Computed values

- TiVInC in P-6m2: PET-OMAD-S (machine-learned potential) formation enthalpy -0.59 eV atom⁻¹